Simulation summary

Crystal	Symmetry	Method	Remark	Electron effective mass [m_e]
MnScAlS2Se2	P1	DFT (PBEsol)	doubtful	1.32
As1 Br1 O1	No. 129	r2SCAN meta-GGA	-	0.26
Hf1 S6 Ti1 Zr1	No. 8	r2SCAN+rVV10	doubtful	0.78
Hf1 Mg1 O6 Sc2	No. 148	HSE06 hybrid DFT	-	2.35
As2 O8 Sc1 Y1	No. 119	DFT (PBEsol)	-	0.51
Ag1 K1 Mg1 Te2	No. 119	r2SCAN meta-GGA	-	0.19
Pb2Hg4Se3S3	P1	r2SCAN+rVV10	-	0.43
K2 S1 Sb2 Se3	No. 1	r2SCAN meta-GGA	-	0.43
Ag1 Ca1 Ga1 Te3	No. 8	HSE06 hybrid DFT	-	0.19
Al1 As2 Ga3 Sb2	No. 25	SCAN+rVV10	doubtful: the gap is so narrow that the bands may be inverted	0.12
Cd1 Mg2 Se2 Te1	No. 36	DFT (PBEsol)	-	0.15
Pb5HgSe3Te3	P3m1	DFT-LDA	doubtful: the gap is so narrow that the bands may be inverted	0.14
ordered Cs0.5Na0.5I	No. 129	r2SCAN meta-GGA	doubtful: two programs disagree under PBEsol	0.34
Ga2 Mg1 N4 Sn1	No. 121	WC	-	0.13
Hf1 N6 Na2 Zr3	No. 8	SOGGA	doubtful	0.74
Al1 O3 Si1	No. 162	r2SCAN meta-GGA	doubtful	2.42
Ba2PtO4	Pbam	r2SCAN meta-GGA	doubtful	7.29
B1 Ga1 S4 Sr1	No. 125	r2SCAN+D3(BJ)-ATM+SOC	doubtful	0.48
Ag2 Br1 Cl5 Na4	No. 65	DFT (PBEsol)	-	0.34
Ca1 Hf1 O7 Si2	No. 5	r2SCAN meta-GGA	-	0.63
Ge1 Na1 P1	No. 160	r2SCAN meta-GGA	-	0.29
Cu1 Ga1 S1 Te1	No. 24	HSE06 hybrid DFT	-	0.16
Hg2Mg2Se3Te	P-4m2	MS1	-	0.08
K2LaYTe4	P2/m	TASK	doubtful	0.62